rutile titania (P4₂/mnm, no. 136), interstitial Pt (Ptᵢ) diffusion, 2+ charge state
functional: HSE
migration energy along [0 0 1]: 1.03 eV

ordered crystalline IGZO, interstitial As (Asᵢ) diffusion, 3+ charge state
functional: RPA+ on r2SCAN's orbitals
remark: this method missed its lab check
migration energy along the [0 1 0] direction: 1.43 eV

ZnSe, Ni migration by the interstitial mechanism, zinc-blende, charge 0
functional: RPA+ on r2SCAN's orbitals
remark: this method missed its lab check
E_mig for diffusion in three dimensions: 0.54 eV

Sc2O3, Sc migration by the vacancy mechanism, bixbyite, charge -3
functional: RPA+ on r2SCAN's orbitals
remark: not checked against measurements
migration energy for a single jump over the second-shortest distance (3.26 Å): 2.84 eV

Ga2O3, Br migration by the interstitial mechanism, β-phase, charge -1
functional: r²SCAN
remark: In r2SCAN a form with the displaced host atom further from the guest, or the host further rearranged, lies up to 0.2 eV below the lowest compact form; this method missed its lab check
migration energy along the [0 1 0] direction: 0.75 eV

GaAs (gallium(III) arsenide), interstitial Ru (Ruᵢ) diffusion, neutral charge state, unpaired electrons: 2
functional: HSE
remark: The search reached its limit of time before it had tried every likely hop, so a lower path is likelier than usual
E_mig for diffusion in three dimensions: 0.92 eV

GaN, In migration by the interstitial mechanism, wurtzite, charge +3
functional: RPA+ on HSE06's orbitals
remark: In r2SCAN a form with the displaced host atom further from the guest, or the host further rearranged, lies up to 0.3 eV below the lowest compact form; this method missed its lab check
E_m in the (0 0 1) plane: 1.11 eV

GeO2, F migration by the vacancy mechanism, α-quartz, on O's site, paired with a vacancy of O, charge +1
functional: HSE
remark: r2SCAN's value in the smaller cell, where this and the later corrections are taken, differs from the larger cell's by 0.23 eV; this method missed its lab check
E_mig for diffusion in three dimensions: 3.64 eV

monoclinic hafnium dioxide, interstitial Ni (Niᵢ) diffusion, neutral charge state
functional: RPA+ on HSE06's orbitals
remark: this method missed its lab check
E_m in the (1 0 0) plane: 2.01 eV

ZrO2 (P21/c), Ge migration by the interstitial mechanism, monoclinic, charge 0
functional: r²SCAN
E_m in the (1 0 0) plane: 2.63 eV
three-dimensional diffusion barrier (upper limit): 2.80 eV

ZnS, N migration by the interstitial mechanism, zinc-blende, charge +1, unpaired electrons: 2
functional: RPA+ on HSE06's orbitals
remark: If the spin changes on the way, to 0 unpaired electrons, the barrier in r2SCAN could be as low as 1.32 eV; If the spin changes on the way, to 0 unpaired electrons, the barrier in HSE06 could be as low as 1.35 eV; In r2SCAN, in the smaller cell, this record's own spin lies at only 1.59 eV at the highest saddle of the path with 0 unpaired electrons; this method missed its lab check
E_mig for diffusion in three dimensions: 1.98 eV

BAs (F-43m), Mo migration by the interstitial mechanism, zinc-blende, charge +1, unpaired electrons: 1
functional: r²SCAN
remark: If the spin changes on the way, to 3 unpaired electrons, the barrier in r2SCAN could be as low as 3.10 eV; If the spin changes on the way, to 3 unpaired electrons, the barrier in HSE06 could be as low as 3.05 eV
barrier to long-range migration in three dimensions: 3.33 eV

corundum aluminium oxide, vacancy-assisted diffusion of substitutional Y on Al sites, 3- charge state
functional: HSE
remark: this method missed its lab check
E_mig for diffusion in three dimensions: 2.39 eV

bulk 2H-tungsten diselenide (P6₃/mmc, no. 194), interstitial Mo (Moᵢ) diffusion, 2+ charge state, unpaired electrons: 4
functional: r²SCAN
remark: r2SCAN's barrier changed by -0.13 eV from the smaller supercell to the larger, so it may not be converged in the cell's size
E_m in the (0 0 1) plane: 0.92 eV
three-dimensional diffusion barrier (upper limit): 3.35 eV

AlAs (aluminum arsenide), interstitial Ge (Geᵢ) diffusion, 2+ charge state
functional: r²SCAN
E_mig for diffusion in three dimensions: 1.60 eV

garnet Y₃Al₅O₁₂ (Ia3̄d, no. 230), interstitial Zn (Znᵢ) diffusion, 2+ charge state
functional: r²SCAN
barrier to long-range migration in three dimensions: 0.81 eV